Simulation summary

crystal; system; method; remark; infrared intensity (per cell, summed over both in-plane directions) [km/mol]
α-cristobalite SiO2(101) slab bearing 4.9 single silanols (≡Si-OH) per square nanometer of surface; band of the torsion of OH bonded to Si (one mode per cell) at the reacting site after the step O-H* + Hf(MeCp)2Me(OMe) → O-Hf(MeCp)Me(OMe)* + MeCpH, 1.6 nm² cell; GGA-PBEsol; "not checked against measurements; the product may have lower forms; rough, from few k-points"; 32